formula & symmetry & case & functional & result \\
\hline
GaCoZr & P-62m, #189 & (10-10) face, terminated by half a layer of Ga over Co & DFT (r2SCAN) & workfunction 4.28 eV \\
AlHg2CuSe4 & I-4, #82 & H_i center & hybrid DFT (HSE06) & (+1/0) defect level above the top of the valence band 0.87 eV; (+1/0) defect level below the bottom of the conduction band 0.00 eV \\
LiAl(NH2)4 & P21/c & - & r²SCAN+rVV10 & formation energy from the elements -0.62 eV per atom \\
Y2C3N6 & R-3c, #167 & (11-20) face, terminated by CN2 (out of CN4) over 2 N (out of CN4) and 2 C & DFT (r2SCAN) & occupied surface-state level above the bulk VBM 1.30 eV; direction-averaged surface stress (tensile positive) -0.1 N/m \\